Calculated properties

[DFT (r2SCAN)] Ta2V2C3 (C2/m): shortest distance between two atoms = 2.026 Å
[DFT-PBEsol] GdRuO4 (P21/c) (remark: not the ground state): shortest distance between two atoms = 1.893 Å
[hybrid DFT (HSE06)] Ga4AlAsSb4 (Cm): shortest distance between two atoms = 2.480 Å
[DFT (r2SCAN)] Sc2Au6In (C2/m): shortest distance between two atoms = 2.852 Å
[DFT (r2SCAN)] La3Cu2Zn7 (C2/m): shortest distance between two atoms = 2.547 Å
[hybrid DFT (HSE06)] Al3B2P4As (Cm): shortest distance between two atoms = 1.987 Å
[DFT-PBEsol] AuSn3Sb (P2_1/c): shortest distance between two atoms = 2.732 Å
[DFT (r2SCAN)] La3Rh2In3 (C2/m): shortest distance between two atoms = 2.653 Å
[DFT-PBEsol] MnSbTe (P2_1/c): shortest distance between two atoms = 2.556 Å
[DFT (r2SCAN)] Ni2AuCu8 (C2/m): shortest distance between two atoms = 2.462 Å
[DFT (r2SCAN)] YInSe3 (P21/m): shortest distance between two atoms = 2.531 Å
[hybrid DFT (HSE06)] Rb2CaSn2Se4 (C2/m): shortest distance between two atoms = 2.619 Å